Calculated properties

When AlAs in F-43m, no. 216 (under a constant hydrostatic pressure of 4 GPa, in tension along [100], other stresses relaxed, stress and strain counted from the hydrostatic state) is calculated with DFT (r2SCAN), the ΔV/V0 at 1% tensile strain is 0.3 %, the ΔV/V0 at 2.5% tensile strain is 0.8 %, the ΔV/V0 at 5% tensile strain is 1.5 %, the ΔV/V0 at 7.5% tensile strain is 2.5 %, the ΔV/V0 at 10% tensile strain is 3.4 % and the ΔV/V0 at 12.5% tensile strain is 4.5 %.